Computed values

Compound, Case, Method, Lowest optical phonon at the zone centre (negative if imaginary) [cm⁻¹]
WMoTe4, "nanosheet, +2% biaxial strain in its plane", SevenNet-l3i5 (machine-learned potential), 51.83
tantalum dioxide, nanosheet, PET-OMat-S (machine-learned potential), 321.1